DFT results

[r²SCAN] CNSbZr3 (space group P-3m1, trigonal): density of states at the Fermi energy including spin-orbit interaction = 0.52 per eV per atom
[r²SCAN] intermetallic NbRh2Pt6 (space group P4_2/mnm, tetragonal): density of states at the Fermi energy including spin-orbit interaction = 0.95 per eV per atom, E_coh with spin-orbit coupling = 5.70 eV/atom